First-principles data

Calculations on La2Pd2Ga [P4/mbm] with DFT (r2SCAN) yield a formation enthalpy of -0.83 eV/atom. With DFT (r2SCAN), we obtain for Ti3Cu3O (titanium copper oxide) [#227] a formation enthalpy of -0.92 eV/atom. With hybrid DFT (HSE06), we obtain for wurtzite-stannite Cu2ZnGeS4 [Pmn21] a formation enthalpy of -0.58 eV/atom. With DFT (r2SCAN), we obtain for TlSe-type TlInS2 [I4/mcm] a formation enthalpy of -0.68 eV/atom. Calculations on Ba4O3 (barium oxide) [#166] with rev-vdW-DF2 yield a formation enthalpy of -2.30 eV/atom. With r2SCAN+rVV10, we obtain for the Ba-Rh-Ga compound Ba2RhGa [#160] a formation enthalpy of -0.46 eV/atom. With DFT (r2SCAN), we obtain for Ga8SbAs7 [F-43m] a formation enthalpy of -0.41 eV/atom. With r2SCAN+rVV10, we obtain for CsAuSiS3 [#12] a formation enthalpy of -0.93 eV/atom. With DFT (r2SCAN), we obtain for PaVB4 (protactinium vanadium boride) [#55] a formation enthalpy of -0.79 eV/atom. With DFT (r2SCAN), we obtain for Au2WO4 (gold tungsten oxide) [#2] a formation enthalpy of -1.21 eV/atom. With r2SCAN+D4, we obtain for CdC4N2H14Br4 [#14] a formation enthalpy of -0.44 eV/atom. Calculations on Bi2SeS2 [#166] with DFT (r2SCAN) yield a formation enthalpy of -0.39 eV/atom. Calculations on TaO2 [I41/a] with DFT (r2SCAN) yield a formation enthalpy of -2.85 eV/atom. Calculations on Er2Ni21B6 (erbium nickel boride) [#225] with DFT (r2SCAN) yield a formation enthalpy of -0.34 eV/atom. With DFT (r2SCAN), we obtain for Sm3ErO6 (samarium erbium oxide) [#206] a formation enthalpy of -3.78 eV/atom. Calculations on Cu(CO)(HSO4) [#14] with r2SCAN+rVV10 yield a formation enthalpy of -1.06 eV/atom.